At the r²SCAN level, Ir2CuZn3 (Cmmm) (remark: without LO-TO splitting) shows an ω_max(Γ) of 258 1/cm.
At the PBEsol level, CuAuSc (Cmcm) (remark: without LO-TO splitting) shows an ω_max(Γ) of 247 1/cm.
According to PBEsol, Cd2Na3Cl7 (I4/mmm) (remark: without LO-TO splitting) has an ω_max(Γ) of 279 1/cm.
According to r²SCAN, ZnAgKS2 (P2/c) (in the unit cell of KAgCdS2) (remark: without LO-TO splitting) has an ω_max(Γ) of 345 1/cm.
According to r²SCAN, Cu2BaO2 (I41/amd) (+1.5% [100]/[001] shear strain) (remark: without LO-TO splitting) has an ω_max(Γ) of 612 1/cm.
According to SG4, CuBa4 (Pm-3m) (remark: without LO-TO splitting) has an ω_max(Γ) of 115 1/cm.
According to PBEsol, Al2Ga3InN6 (P-4m2) (remark: without LO-TO splitting) has an ω_max(Γ) of 767 1/cm.
At the SevenNet-0+D3(BJ) (machine-learned potential) level, Ga3In3SSe5 (Cm) (remark: without LO-TO splitting) shows an ω_max(Γ) of 283 1/cm.
According to PBEsol, ordered Na0.5Li1.5BF5 (C2/m) (remark: without LO-TO splitting) has an ω_max(Γ) of 1074 1/cm.
According to r²SCAN, PbHfGe2O8 (C2/m) (remark: without LO-TO splitting) has an ω_max(Γ) of 796 1/cm.
At the vdW-DF3-opt2 level, ordered Sr0.5Ca0.5Br (R-3m) (remark: without LO-TO splitting) shows an ω_max(Γ) of 164 1/cm.
According to MACE-MPA-0 (machine-learned potential), ordered Mg2In0.5Ga0.5PN4 (Pm) (remark: without LO-TO splitting) has an ω_max(Γ) of 870 1/cm.
At the r²SCAN level, ZnSr2O3 (Pnma) (remark: without LO-TO splitting) shows an ω_max(Γ) of 530 1/cm.
According to PET-OMat-S (machine-learned potential), MnFe2In (Fm-3m) (remark: not the ground state; without LO-TO splitting) has an ω_max(Γ) of 277 1/cm.
At the PBEsol level, VRh (Cmmm) (remark: without LO-TO splitting) shows an ω_max(Γ) of 310 1/cm.
According to bond-order (force field), ordered CdSe0.5Te0.5 (I-42d) (under 0.5 GPa pressure) (remark: without LO-TO splitting) has an ω_max(Γ) of 225 1/cm.
According to r²SCAN, Rh2SrP2 (P3221) (remark: without LO-TO splitting) has an ω_max(Γ) of 447 1/cm.
At the r²SCAN level, scandium phosphate (P2/c) (remark: without LO-TO splitting) shows an ω_max(Γ) of 925 1/cm.
According to PET-OMAD-S (machine-learned potential), IrRuMo4W2 (Pmmm) (remark: without LO-TO splitting) has an ω_max(Γ) of 267 1/cm.
According to PET-OMat-S (machine-learned potential), Hf2GeN (P63/mmc) (remark: without LO-TO splitting) has an ω_max(Γ) of 510 1/cm.
At the r²SCAN level, InTi2 (Cmcm) ((001) biaxial strain, ε = -0.75%) (remark: without LO-TO splitting) shows an ω_max(Γ) of 280 1/cm.
At the vdW-DF2 level, CuScSe2 (Pmm2) (at 0.5 GPa) (remark: without LO-TO splitting) shows an ω_max(Γ) of 262 1/cm.
According to PET-OMat-S (machine-learned potential), PdPtLa2P2 (P-6m2) ((0001) biaxial strain, ε = -2%) (remark: without LO-TO splitting) has an ω_max(Γ) of 289 1/cm.
At the HSE06 level, GaAuBi2 (R3m) (remark: without LO-TO splitting) shows an ω_max(Γ) of 184 1/cm.
At the r²SCAN level, Na2NiZnO4 (P2/m) (-2.4% uniaxial strain along [100]) (remark: without LO-TO splitting) shows an ω_max(Γ) of 560 1/cm.
According to r²SCAN, tungsten(VI) oxide (P-421m) ((001) biaxial strain, ε = -0.75%) (remark: without LO-TO splitting) has an ω_max(Γ) of 1071 1/cm.
At the PBEsol level, ordered In0.5Ga0.5As0.5P0.5 (P-4m2) (remark: without LO-TO splitting) shows an ω_max(Γ) of 339 1/cm.
At the r²SCAN level, ordered Al0.75Ga0.25O (P1) (-1.2% [001] uniaxial strain) (remark: without LO-TO splitting) shows an ω_max(Γ) of 763 1/cm.
At the PBEsol+D4 level, H3SBr (R3m) (remark: without LO-TO splitting) shows an ω_max(Γ) of 2050 1/cm.
According to r²SCAN, CdMg3O4 (P-4m2) (remark: without LO-TO splitting) has an ω_max(Γ) of 636 1/cm.
At the SG4 level, Ti (P6/mmm) (remark: without LO-TO splitting) shows an ω_max(Γ) of 225 1/cm.
At the HSE06 level, ordered Sr0.5Ca0.5AuGa (P-3m1) (-1.5% [1-100] uniaxial strain) (remark: without LO-TO splitting) shows an ω_max(Γ) of 208 1/cm.